Compound & Symmetry & Theory & Calculated band gap [eV] \\
\hline
RbTe & P-62m & DFT-PBEsol & 0.33 \\